Computed values

compound & space group & method & Sb 5s PDOS per atom integrated over occupied states & occupied Sb 5s band centre relative to E$_F$ [eV] & Sb 5p PDOS per atom integrated over occupied states & occupied Sb 5p band centre relative to E$_F$ [eV] \\
\hline
NiRhCuSb (nickel rhodium copper antimonide) & #216 & r2SCAN & 1.5 & -11.18 & 3.5 & -5.20 \\